Relaxed structures from a DFT study of these cases:
- an N vacancy with added H near the interface of Si3N4 on the polar faces of GaN
- an N vacancy near the interface of Si3N4 on the polar faces of GaN

They can include metastable forms and reference structures, such as a clean host or a free molecule. Learned potentials proposed many of the starting structures, and made any amorphous part.

A periodic cell (Ga75H22N145Si50, charge +2), relaxed in r2SCAN:
292
Lattice="11.4786 0 0 -0.4415 11.4701 0 -0.2932 -0.2245 23.9293" pbc="T T T"
H 7.214 10.297 0.025
N 10.156 1.229 0.443
N 0.029 6.617 0.544
N 9.179 4.396 0.684
N 6.987 1.959 0.801
N 3.833 2.707 0.835
N 0.758 3.556 0.833
N 6.124 4.975 0.759
N 2.163 8.847 0.831
N 10.53 9.625 0.797
N 4.297 11.085 0.779
N 1.681 0.426 0.864
N 3.05 5.769 0.872
N 8.292 7.343 0.924
N 5.258 8.072 0.888
N 7.406 10.397 1.014
Ga 8.732 2.495 1.231
Ga 0.394 1.678 1.347
Ga 10.123 7.806 1.301
Ga 9.212 10.979 1.271
Ga 6.515 0.27 1.436
Ga 3.377 0.898 1.443
Ga 5.683 3.167 1.391
Ga 10.946 4.859 1.407
Ga 7.835 5.544 1.447
Ga 4.749 6.253 1.398
Ga 1.778 7.017 1.355
Ga 0.847 10.173 1.354
Ga 2.578 4.074 1.453
Ga 6.989 8.605 1.548
Ga 3.916 9.333 1.481
N 0.347 1.73 3.335
N 8.789 2.489 3.264
N 10.96 4.819 3.335
N 10.091 7.822 3.312
N 9.203 10.926 3.308
N 6.522 0.186 3.397
N 3.466 0.937 3.403
N 5.645 3.248 3.359
N 2.563 3.991 3.402
N 7.866 5.534 3.374
N 4.808 6.309 3.377
N 1.683 7.08 3.353
N 3.901 9.355 3.407
N 0.804 10.11 3.388
N 6.996 8.6 3.461
Ga 10.51 9.622 3.758
Ga 7.002 1.988 3.943
Ga 1.678 0.456 3.974
Ga 10.087 1.241 3.979
Ga 3.896 2.726 4.015
Ga 0.801 3.498 3.984
Ga 9.202 4.252 3.964
Ga 6.088 5.015 4.002
Ga 3.021 5.792 3.966
Ga -0.052 6.577 4.002
Ga 8.329 7.312 4.001
Ga 5.218 8.069 4.046
Ga 2.128 8.839 4.015
Ga 7.426 10.414 3.993
Ga 4.334 11.148 4.047
N 6.999 1.974 5.923
N 0.813 3.479 5.945
N 9.208 4.259 5.922
N 6.093 5.014 5.948
N 3.015 5.795 5.939
N 1.687 0.447 5.959
N 10.092 1.219 5.952
N 3.895 2.734 5.97
N -0.059 6.531 5.957
N 8.317 7.306 5.951
N 5.23 8.082 5.986
N 2.146 8.855 5.969
N 7.434 10.403 5.952
N 4.334 11.148 5.996
N 10.516 9.562 6.247
Ga 7.851 5.507 6.546
Ga 6.538 0.207 6.598
Ga 3.455 0.968 6.615
Ga 0.382 1.718 6.63
Ga 8.744 2.49 6.574
Ga 5.662 3.23 6.584
Ga 2.576 4.013 6.593
Ga 10.98 4.731 6.577
Ga 4.775 6.287 6.59
Ga 1.716 7.068 6.586
Ga 6.997 8.612 6.569
Ga 3.914 9.358 6.612
Ga 0.914 10.159 6.627
Ga 9.127 10.976 6.607
Ga 10.05 7.646 6.692
H 10.481 9.589 7.278
N 8.748 2.493 8.526
N 5.667 3.235 8.535
N 10.983 4.773 8.527
N 7.869 5.55 8.482
N 4.777 6.29 8.537
N 1.682 7.102 8.526
N 7.033 8.624 8.511
N 6.557 0.185 8.559
N 3.461 0.97 8.57
N 0.39 1.726 8.603
N 2.575 4.021 8.551
N 3.898 9.351 8.55
N 0.827 10.155 8.62
N 9.221 10.912 8.591
Ga 9.194 4.293 9.123
Ga -0.093 6.59 9.091
Ga 8.359 7.326 9.075
Ga 5.244 8.073 9.141
Ga 10.077 1.279 9.217
Ga 6.983 1.977 9.194
Ga 3.904 2.762 9.222
Ga 6.112 5.014 9.16
Ga 3.001 5.8 9.199
Ga 7.44 10.395 9.22
Ga 4.326 11.137 9.186
Ga 1.75 0.489 9.308
Ga 0.842 3.518 9.253
Ga 2.15 8.851 9.251
Ga 10.632 10.004 9.514
N 9.2 4.35 11.037
N -0.076 6.67 11.006
N 8.381 7.4 10.984
N 10.063 1.254 11.146
N 6.147 4.997 11.101
N 3.001 5.815 11.136
N 5.259 8.052 11.067
N 4.28 11.101 11.115
N 6.994 1.971 11.153
N 3.901 2.771 11.17
N 0.828 3.543 11.238
N 2.155 8.848 11.19
N 7.437 10.407 11.172
N 1.722 0.444 11.272
N 10.565 9.795 11.405
Ga 10.958 4.886 11.642
Ga 6.472 0.17 11.729
Ga 8.768 2.583 11.705
Ga 7.879 5.636 11.703
Ga 4.798 6.259 11.709
Ga 10.099 7.914 11.742
Ga 7.009 8.592 11.695
Ga 5.672 3.229 11.788
Ga 1.675 7.064 11.809
Ga 3.952 9.289 11.765
Ga 3.5 0.982 11.88
Ga 0.353 1.73 11.871
Ga 2.608 4.065 11.935
Ga 9.091 11.05 11.961
Ga 0.987 10.13 12.081
H 3.72 1.114 13.45
H 0.211 1.508 13.399
N 8.954 2.96 13.547
N 6.113 0.016 13.556
N 10.806 5.214 13.566
N 8.098 5.789 13.609
N 5.021 6.106 13.596
N 10.007 7.833 13.624
N 6.996 8.28 13.574
N 1.404 7.139 13.723
N 4.072 8.688 13.737
N 2.96 4.284 13.797
N 9.04 -0.003 13.944
N 5.59 3.14 13.865
H -0.001 4.547 13.986
N 1.586 9.824 13.97
H 6.561 3.394 14.086
Si 9.162 4.585 14.074
Si 8.409 7.429 14.149
H 4.274 9.62 14.133
Si 5.507 7.612 14.193
Si -0.209 6.845 14.268
Si 4.565 4.655 14.361
H 0.456 2.662 14.453
Si 2.398 8.333 14.484
H 9.339 10.976 14.509
Si 5.617 1.343 14.599
Si 6.966 11.182 14.631
Si 8.845 1.734 14.724
N 0.557 3.414 15.138
N 7.273 1.381 15.291
Si 2.182 3.909 15.267
Si 0.902 10.604 15.264
N 1.527 0.81 15.504
N 9.216 4.339 15.737
N 10.674 10.648 15.674
N 3.378 2.74 15.842
N 4.666 0.461 15.904
N 10.11 1.845 15.907
N 5.703 7.65 15.899
N 8.476 7.861 15.85
N 6.597 10.172 15.926
N -0.38 6.791 16.01
N 4.719 4.834 16.088
Si 10.626 3.469 16.17
N 2.813 8.039 16.163
Si -0.095 0.808 16.288
Si 3.028 1.18 16.279
H 9.043 5.118 16.36
N 1.96 5.259 16.392
Si 7.046 8.586 16.446
Si 9.81 7.583 16.899
Si 4.384 7.924 16.9
N 1.291 10.021 16.894
Si 5.277 10.862 16.925
Si 4.547 3.341 16.984
H 6.439 2.068 17.079
Si 3.453 5.393 17.204
Si 0.509 5.753 17.154
Si -0.363 10.194 17.299
N 4.252 9.573 17.526
N 11.082 4.21 17.612
Si 2.516 9.164 17.605
N 5.702 2.36 17.725
H 6.812 6.041 17.839
N 2.598 1.35 17.924
N 10.304 8.912 17.939
N -0.139 0.313 18.003
N 9.4 6.429 18.084
N 4.07 6.697 18.1
N 6.858 0.114 18.174
N 3.5 3.999 18.196
N 7.091 8.761 18.154
H 2.057 0.606 18.339
N 0.609 6.747 18.587
H 8.741 2.137 18.662
Si 7.93 5.985 18.794
Si 2.676 2.727 18.934
Si 7.377 10.355 18.884
N 9.648 2.201 19.118
Si 10.067 3.881 19.052
Si 5.918 1.267 19.156
N 8.36 4.42 19.336
N 2.114 8.845 19.336
Si 10.364 0.679 19.414
Si 10.57 6.506 19.37
N 8.984 10.666 19.504
Si 10.115 9.29 19.646
Si 6.506 8.117 19.72
Si 4.281 6.271 19.826
Si 1.611 7.263 19.941
N 4.983 -0.077 19.956
N 1.303 3.021 19.965
N 3.818 2.292 20.119
N 10.934 4.973 20.077
N 5.432 4.895 20.172
N 7.503 6.854 20.25
N 2.569 5.854 20.271
N 9.903 7.764 20.319
N 4.898 7.917 20.274
N 6.646 9.745 20.321
N 6.405 2.465 20.374
Si 7.118 4.031 20.433
N 2.146 0.311 20.506
Si 1.132 4.648 20.608
N -0.024 9.881 20.601
Si 1.721 10.057 20.584
Si 3.779 0.732 20.793
Si 4.899 3.36 20.754
Si 4.785 9.724 20.805
Si 1.134 1.59 21.048
N 10.991 0.931 21.132
H -0.384 10.694 21.116
Si 8.697 7.367 21.469
H 0.166 8.227 21.524
N 0.709 7.363 21.567
N 3.14 9.865 21.682
Si 7.265 10.084 21.918
N 8.365 0.277 22.147
N 7.362 4.298 22.175
N 0.78 4.821 22.323
N 8.214 8.739 22.336
N 4.514 3.631 22.414
N 9.548 6.021 22.368
N 5.535 10.136 22.413
H 7.558 0.825 22.467
N 4.078 0.931 22.474
Si 9.803 1.256 22.476
N 1.672 2.286 22.54
N 10.118 3.027 22.521
H 5.492 6.122 22.567
Si -0.161 6.227 22.634
Si 8.967 4.391 22.83
Si 5.783 4.721 22.931
Si 3.426 2.398 23.038
Si 0.38 3.343 23.034
Si 4.051 10.818 22.951
H 1.929 8.618 23.737
H 10.162 9.383 23.702
H 7.938 7.275 23.841
H 5.006 7.907 23.797

A periodic cell (Ga75H22N145Si50, charge +1, net moment 1 μB), relaxed in r2SCAN:
292
Lattice="11.4786 0 0 -0.4415 11.4701 0 -0.2932 -0.2245 23.9293" pbc="T T T"
H 7.25 10.332 0.021
N 10.155 1.227 0.45
N 0.025 6.625 0.546
N 9.18 4.398 0.686
N 6.987 1.966 0.8
N 3.832 2.711 0.84
N 0.756 3.562 0.84
N 6.12 4.977 0.76
N 2.151 8.856 0.839
N 10.529 9.633 0.786
N 4.296 11.09 0.781
N 1.675 0.427 0.856
N 3.043 5.774 0.872
N 8.292 7.35 0.922
N 5.248 8.078 0.883
N 7.414 10.41 1.013
Ga 8.733 2.493 1.25
Ga 10.124 7.836 1.338
Ga 9.23 10.97 1.326
Ga 6.52 0.275 1.447
Ga 0.394 1.678 1.366
Ga 5.683 3.169 1.406
Ga 10.944 4.871 1.419
Ga 7.836 5.551 1.447
Ga 4.742 6.26 1.405
Ga 1.772 7.028 1.369
Ga 0.826 10.179 1.398
Ga 3.365 0.898 1.455
Ga 2.574 4.081 1.466
Ga 6.984 8.618 1.535
Ga 3.904 9.338 1.487
N 0.344 1.741 3.347
N 8.789 2.494 3.275
N 10.955 4.83 3.343
N 10.088 7.839 3.305
N 9.219 10.926 3.313
N 6.523 0.196 3.402
N 3.46 0.944 3.409
N 5.64 3.253 3.369
N 2.556 3.999 3.412
N 7.859 5.532 3.367
N 4.8 6.314 3.379
N 1.674 7.09 3.36
N 6.981 8.617 3.443
N 3.893 9.366 3.408
N 0.79 10.118 3.38
Ga 1.667 0.448 3.989
Ga 10.084 1.228 4
Ga 7.003 1.994 3.955
Ga 3.887 2.731 4.025
Ga 0.789 3.509 4.001
Ga 9.2 4.259 3.976
Ga 6.084 5.024 4.007
Ga 3.008 5.806 3.975
Ga -0.073 6.601 4.013
Ga 8.323 7.325 3.97
Ga 5.211 8.083 4.039
Ga 2.109 8.864 4.021
Ga 10.513 9.622 3.998
Ga 7.448 10.428 3.995
Ga 4.334 11.156 4.052
N 7 1.987 5.934
N 9.203 4.267 5.935
N 2.998 5.811 5.947
N 8.274 7.319 5.9
N 1.671 0.453 5.966
N 10.088 1.207 5.973
N 3.884 2.743 5.98
N 0.79 3.515 5.965
N 6.084 5.022 5.954
N -0.093 6.582 5.973
N 5.201 8.096 5.977
N 2.118 8.882 5.973
N 10.507 9.586 5.991
N 7.455 10.419 5.952
N 4.339 11.162 6.001
Ga 7.851 5.53 6.534
Ga 6.974 8.636 6.526
Ga 6.559 0.208 6.593
Ga 3.436 0.963 6.615
Ga 0.373 1.733 6.627
Ga 8.758 2.483 6.585
Ga 5.657 3.235 6.584
Ga 2.561 4.028 6.593
Ga 10.962 4.792 6.599
Ga 4.763 6.301 6.581
Ga 1.691 7.097 6.58
Ga 10.016 7.803 6.632
Ga 3.883 9.376 6.605
Ga 0.795 10.147 6.629
Ga 9.219 10.889 6.626
N 8.767 2.502 8.549
N 5.67 3.246 8.544
N 7.867 5.581 8.489
N 4.774 6.298 8.538
N 1.692 7.13 8.529
N 7.027 8.645 8.477
N 3.918 9.362 8.55
N 6.573 0.196 8.563
N 3.468 0.985 8.574
N 0.394 1.76 8.608
N 2.566 4.04 8.558
N 10.969 4.856 8.567
N 0.864 10.2 8.598
N 9.263 10.881 8.597
Ga 8.482 7.419 8.843
Ga 9.185 4.318 9.118
Ga 6.121 5.033 9.127
Ga -0.092 6.713 9.132
Ga 5.265 8.082 9.112
Ga 10.101 1.229 9.198
Ga 6.996 1.984 9.183
Ga 3.894 2.771 9.202
Ga 0.821 3.555 9.244
Ga 2.991 5.821 9.185
Ga 2.155 8.892 9.225
Ga 7.478 10.401 9.184
Ga 4.338 11.151 9.166
Ga 1.734 0.49 9.289
Ga 10.645 9.71 9.395
N 8.531 7.537 10.845
H 8.788 6.549 10.907
N 10.073 1.263 11.139
N 9.158 4.379 11.069
N 6.072 4.957 11.095
N 2.988 5.819 11.135
N -0.069 6.672 11.058
N 5.282 8.034 11.053
N 4.302 11.099 11.107
N 6.999 1.957 11.162
N 3.871 2.767 11.163
N 0.808 3.559 11.241
N 2.169 8.86 11.186
N 7.473 10.373 11.161
N 1.751 0.472 11.277
N 10.629 9.87 11.441
Ga 6.504 0.133 11.715
Ga 8.783 2.55 11.702
Ga 10.952 4.901 11.659
Ga 4.763 6.266 11.701
Ga 7.028 8.563 11.666
Ga 3.967 9.286 11.74
Ga 5.626 3.162 11.78
Ga 1.685 7.082 11.811
Ga 10.22 8.036 11.764
Ga 3.518 0.975 11.858
Ga 0.363 1.734 11.859
Ga 2.588 4.07 11.927
Ga 7.691 5.319 11.914
Ga 9.141 11.041 11.928
Ga 1.004 10.166 12.067
H 3.85 1.138 13.447
H 0.211 1.535 13.393
N 6.12 -0.03 13.543
N 7.015 8.237 13.542
N 8.959 2.959 13.553
N 10.823 5.204 13.594
N 5.044 6.084 13.584
N 10.017 7.811 13.628
N 8.117 5.763 13.665
N 1.417 7.144 13.732
N 4.092 8.668 13.727
N 2.954 4.279 13.795
N 9.039 0.002 13.947
N 5.579 3.125 13.85
H 0.022 4.536 14.003
N 1.623 9.831 13.976
H 6.55 3.356 14.09
Si 9.209 4.562 14.115
H 4.304 9.604 14.11
Si 8.428 7.431 14.152
Si 5.519 7.595 14.182
Si -0.19 6.84 14.279
Si 4.561 4.639 14.352
H 0.46 2.646 14.462
Si 2.417 8.339 14.484
H 9.341 10.976 14.497
Si 5.572 1.302 14.557
Si 6.97 11.181 14.628
Si 8.836 1.72 14.725
N 0.561 3.394 15.154
N 7.249 1.378 15.265
Si 2.185 3.899 15.271
Si 0.916 10.592 15.265
N 1.526 0.801 15.504
N 10.687 10.627 15.678
N 3.38 2.726 15.837
N 9.227 4.318 15.772
N 4.657 0.437 15.898
N 10.106 1.827 15.912
N 5.716 7.642 15.889
N 8.486 7.858 15.85
N 6.605 10.164 15.922
N -0.373 6.783 16.018
N 4.72 4.822 16.078
Si 10.638 3.442 16.195
N 2.827 8.031 16.163
Si -0.097 0.788 16.286
Si 3.026 1.167 16.281
H 9.069 5.103 16.391
N 1.965 5.251 16.393
Si 7.054 8.582 16.448
Si 9.819 7.578 16.905
Si 4.397 7.914 16.896
N 1.306 10.016 16.901
Si 5.282 10.853 16.921
Si 4.549 3.329 16.978
H 6.43 2.046 17.06
Si 3.461 5.385 17.2
Si 0.516 5.743 17.163
Si -0.348 10.184 17.306
N 4.267 9.56 17.528
N -0.382 4.199 17.626
Si 2.53 9.153 17.61
N 5.702 2.345 17.714
H 6.824 6.029 17.834
N 2.596 1.346 17.924
N 10.313 8.905 17.944
N -0.136 0.303 18.004
N 9.408 6.421 18.086
N 4.084 6.686 18.096
N 6.861 0.108 18.17
N 3.504 3.99 18.189
N 7.097 8.755 18.154
H 2.057 0.603 18.343
N 0.616 6.74 18.592
H 8.739 2.133 18.687
Si 7.936 5.977 18.797
Si 2.68 2.722 18.936
Si 7.38 10.35 18.884
N 9.657 2.194 19.119
Si 10.074 3.874 19.064
Si 5.916 1.263 19.153
N 8.367 4.413 19.34
N 2.121 8.838 19.338
Si 10.371 0.672 19.424
Si 10.577 6.501 19.377
N 8.987 10.66 19.503
Si 6.51 8.113 19.724
Si 10.117 9.284 19.65
Si 4.289 6.264 19.827
N 4.982 -0.081 19.95
Si 1.616 7.258 19.95
N 1.31 3.018 19.969
N 3.829 2.284 20.109
N 10.94 4.968 20.082
N 5.436 4.888 20.165
N 7.506 6.847 20.246
N 2.577 5.849 20.272
N 9.904 7.758 20.319
N 4.902 7.911 20.273
N 6.647 9.742 20.319
N 6.411 2.46 20.368
Si 7.124 4.025 20.439
N 2.148 0.31 20.506
Si 1.136 4.643 20.62
N -0.019 9.877 20.598
Si 1.726 10.054 20.585
Si 3.782 0.728 20.795
Si 4.904 3.354 20.756
Si 4.786 9.725 20.807
N 10.995 0.923 21.138
Si 1.135 1.586 21.058
H -0.379 10.69 21.116
Si 8.7 7.359 21.474
H 0.172 8.222 21.525
N 0.711 7.357 21.565
N 3.143 9.867 21.679
Si 7.265 10.082 21.92
N 8.368 0.273 22.147
N 7.364 4.293 22.176
N 0.78 4.819 22.328
N 8.209 8.733 22.323
N 4.515 3.628 22.411
N 9.55 6.014 22.364
N 5.534 10.137 22.407
H 7.564 0.816 22.486
N 4.081 0.932 22.472
Si 9.805 1.248 22.503
N 1.676 2.288 22.543
N 10.122 3.023 22.521
H 5.497 6.115 22.56
Si -0.159 6.227 22.651
Si 8.97 4.385 22.838
Si 5.784 4.716 22.939
Si 3.428 2.397 23.047
Si 0.381 3.342 23.046
Si 4.053 10.82 22.96
H 1.909 8.633 23.746
H 10.168 9.399 23.694
H 7.948 7.278 23.84
H 4.984 7.906 23.792

A periodic cell (Ga75H22N145Si50, charge +1, net moment 1 μB), relaxed in r2SCAN:
292
Lattice="11.4786 0 0 -0.4415 11.4701 0 -0.2932 -0.2245 23.9293" pbc="T T T"
H 7.236 10.308 0.024
N 10.161 1.224 0.444
N 0.034 6.619 0.544
N 9.181 4.393 0.682
N 1.688 0.422 0.842
N 6.99 1.958 0.801
N 3.84 2.705 0.842
N 0.766 3.553 0.834
N 6.13 4.973 0.763
N 2.169 8.853 0.821
N 10.538 9.628 0.778
N 4.303 11.087 0.786
N 3.064 5.765 0.86
N 8.299 7.348 0.923
N 5.261 8.073 0.888
N 7.416 10.401 1.013
Ga 8.737 2.485 1.241
Ga 1.794 7.024 1.337
Ga 10.132 7.83 1.326
Ga 9.232 10.965 1.31
Ga 6.526 0.268 1.448
Ga 0.403 1.667 1.351
Ga 5.69 3.165 1.404
Ga 10.949 4.856 1.398
Ga 7.843 5.549 1.445
Ga 4.757 6.255 1.405
Ga 0.84 10.173 1.376
Ga 3.372 0.894 1.454
Ga 2.585 4.075 1.455
Ga 6.994 8.612 1.546
Ga 3.917 9.334 1.487
N 0.354 1.719 3.333
N 8.793 2.482 3.265
N 10.963 4.8 3.318
N 1.71 7.084 3.328
N 10.105 7.828 3.3
N 9.22 10.919 3.3
N 6.53 0.185 3.405
N 3.469 0.935 3.41
N 5.651 3.249 3.37
N 2.572 3.991 3.401
N 7.869 5.532 3.368
N 4.819 6.309 3.381
N 3.908 9.356 3.411
N 0.808 10.108 3.36
N 6.997 8.606 3.455
Ga -0.034 6.569 3.937
Ga 1.678 0.433 3.987
Ga 10.09 1.22 3.988
Ga 7.008 1.984 3.954
Ga 3.899 2.721 4.024
Ga 0.808 3.483 3.973
Ga 9.2 4.247 3.954
Ga 6.098 5.017 4.014
Ga 3.031 5.794 3.961
Ga 8.338 7.318 3.973
Ga 2.122 8.856 4.008
Ga 10.527 9.629 3.96
Ga 7.454 10.419 4.001
Ga 5.226 8.075 4.052
Ga 4.341 11.148 4.056
N 6.999 1.974 5.931
N 0.822 3.467 5.933
N 9.194 4.25 5.91
N 3.035 5.789 5.936
N -0.019 6.506 5.88
N 8.321 7.323 5.926
N 1.679 0.425 5.969
N 10.091 1.198 5.959
N 3.897 2.729 5.979
N 6.111 5.023 5.964
N 5.225 8.09 5.995
N 2.126 8.87 5.965
N 10.518 9.599 5.953
N 7.454 10.405 5.96
N 4.338 11.149 6.004
Ga 10.969 4.707 6.514
Ga 1.745 7.076 6.54
Ga 10.097 7.795 6.46
Ga 6.555 0.198 6.6
Ga 3.438 0.952 6.621
Ga 0.378 1.703 6.624
Ga 8.753 2.468 6.579
Ga 5.668 3.232 6.588
Ga 2.577 4.012 6.59
Ga 7.877 5.536 6.552
Ga 4.786 6.293 6.599
Ga 7.002 8.621 6.564
Ga 3.89 9.366 6.615
Ga 0.795 10.126 6.638
Ga 9.213 10.889 6.62
N 8.747 2.501 8.534
N 5.662 3.249 8.542
N 10.957 4.805 8.49
N 7.877 5.596 8.497
Ga -0.349 6.747 8.476
N 1.596 7.103 8.521
N 7.024 8.633 8.516
N 6.541 0.191 8.566
N 3.437 0.971 8.579
N 0.382 1.748 8.6
N 2.565 4.035 8.551
N 4.748 6.302 8.552
N 3.871 9.349 8.56
N 0.781 10.144 8.618
N 9.218 10.911 8.583
Ga 9.189 4.304 9.119
Ga 5.228 8.087 9.146
Ga 10.082 1.245 9.204
Ga 6.982 1.983 9.191
Ga 3.889 2.762 9.215
Ga 0.822 3.548 9.229
Ga 6.105 5.031 9.159
Ga 2.95 5.819 9.202
Ga 8.329 7.371 9.153
Ga 2.101 8.859 9.245
Ga 7.448 10.413 9.207
Ga 4.308 11.143 9.182
Ga 1.7 0.459 9.295
Ga 10.529 9.734 9.425
H 0.366 6.809 10.282
N 9.211 4.364 11.041
N 10.064 1.268 11.141
N 6.155 5.003 11.105
N 8.378 7.397 11.05
N 5.262 8.065 11.079
N 4.283 11.109 11.117
N 6.997 1.979 11.157
N 3.902 2.779 11.168
N 0.835 3.548 11.224
N 3.008 5.825 11.151
N -0.009 6.679 11.214
N 2.151 8.842 11.208
N 7.443 10.415 11.173
N 1.729 0.449 11.272
N 10.573 9.824 11.438
Ga 6.48 0.174 11.725
Ga 8.775 2.587 11.701
Ga 10.97 4.862 11.657
Ga 7.884 5.633 11.727
Ga 4.814 6.266 11.707
Ga 7.008 8.613 11.72
Ga 5.673 3.234 11.782
Ga 10.098 7.976 11.772
Ga 3.947 9.303 11.764
Ga 3.499 0.987 11.869
Ga 0.357 1.729 11.853
Ga 2.611 4.064 11.929
Ga 1.771 7.079 11.948
Ga 9.117 11.054 11.94
Ga 0.963 10.141 12.073
H 3.762 1.135 13.446
H 0.221 1.55 13.39
N 6.111 0.009 13.555
N 8.955 2.965 13.552
N 10.811 5.212 13.584
N 8.095 5.786 13.635
N 5.019 6.114 13.602
N 6.998 8.285 13.598
N 10.012 7.824 13.653
N 2.955 4.29 13.8
N 1.431 7.14 13.816
N 4.075 8.694 13.759
N 5.585 3.147 13.863
N 9.034 0.009 13.951
H -0.002 4.541 14.008
N 1.598 9.832 13.989
H 6.556 3.396 14.088
Si 9.165 4.584 14.089
H 4.288 9.633 14.135
Si 8.413 7.426 14.168
Si 5.507 7.618 14.208
Si -0.204 6.843 14.297
Si 4.563 4.659 14.361
H 0.459 2.666 14.463
Si 2.411 8.361 14.533
H 9.333 10.983 14.504
Si 5.602 1.339 14.587
Si 6.964 11.188 14.633
Si 8.84 1.735 14.724
N 0.559 3.413 15.155
N 7.26 1.388 15.286
Si 2.183 3.914 15.275
Si 0.903 10.609 15.275
N 1.521 0.816 15.513
N 10.677 10.645 15.689
N 3.378 2.742 15.845
N 9.217 4.336 15.753
N 4.662 0.46 15.908
N 10.105 1.845 15.915
N 5.702 7.654 15.916
N 8.477 7.861 15.869
N 6.598 10.179 15.934
N -0.383 6.786 16.034
N 4.718 4.837 16.09
Si 10.625 3.466 16.183
N 2.82 8.049 16.204
Si -0.101 0.808 16.296
Si 3.026 1.182 16.284
H 9.048 5.119 16.372
N 1.963 5.261 16.406
Si 7.048 8.593 16.454
Si 9.811 7.585 16.916
Si 4.393 7.932 16.928
N 1.298 10.034 16.913
Si 5.281 10.87 16.932
Si 4.548 3.342 16.986
H 6.436 2.066 17.076
Si 3.459 5.396 17.212
Si 0.511 5.75 17.17
Si -0.357 10.198 17.314
N 4.263 9.584 17.55
N 11.083 4.208 17.625
Si 2.523 9.177 17.626
N 5.702 2.36 17.726
H 6.818 6.042 17.844
N 2.599 1.353 17.929
N -0.14 0.318 18.014
N 10.312 8.914 17.954
N 9.403 6.431 18.101
N 4.083 6.694 18.115
N 6.865 0.122 18.182
N 3.505 4 18.201
N 7.093 8.766 18.163
H 2.056 0.611 18.343
N 0.612 6.745 18.602
H 8.739 2.137 18.677
Si 7.932 5.986 18.804
Si 2.68 2.729 18.94
Si 7.379 10.359 18.893
N 9.647 2.202 19.129
Si 10.067 3.881 19.063
Si 5.919 1.271 19.161
N 8.361 4.42 19.343
Si 10.366 0.682 19.428
Si 10.573 6.507 19.386
N 2.117 8.846 19.35
N 8.986 10.668 19.514
Si 6.509 8.121 19.73
Si 10.117 9.292 19.66
Si 4.287 6.271 19.839
N 4.985 -0.074 19.96
N 1.306 3.022 19.969
Si 1.614 7.263 19.954
N 3.823 2.292 20.121
N 10.935 4.972 20.086
N 5.436 4.895 20.178
N 2.574 5.854 20.281
N 7.504 6.855 20.256
N 9.905 7.766 20.331
N 4.902 7.919 20.286
N 6.647 9.75 20.328
N 6.408 2.466 20.378
Si 7.12 4.031 20.441
N 2.15 0.313 20.509
Si 1.134 4.647 20.618
N -0.021 9.882 20.614
Si 1.724 10.059 20.597
Si 3.783 0.734 20.799
Si 4.902 3.36 20.762
Si 4.787 9.73 20.814
N 10.996 0.93 21.14
Si 1.137 1.59 21.055
H -0.38 10.698 21.127
Si 8.698 7.367 21.479
H 0.172 8.227 21.534
N 0.711 7.362 21.573
N 3.143 9.869 21.689
Si 7.266 10.089 21.926
N 8.367 0.281 22.148
N 7.365 4.296 22.179
N 0.781 4.821 22.328
N 8.21 8.74 22.334
N 4.517 3.631 22.418
N 9.55 6.018 22.369
N 5.536 10.141 22.416
H 7.563 0.826 22.482
N 4.084 0.933 22.477
Si 9.807 1.252 22.497
N 1.681 2.291 22.54
N 10.125 3.026 22.522
H 5.497 6.118 22.571
Si -0.159 6.228 22.647
Si 8.971 4.387 22.834
Si 5.787 4.718 22.941
Si 3.431 2.397 23.048
Si 0.386 3.341 23.04
Si 4.055 10.822 22.964
H 1.938 8.639 23.728
H 10.171 9.392 23.685
H 7.949 7.281 23.842
H 5.004 7.905 23.797
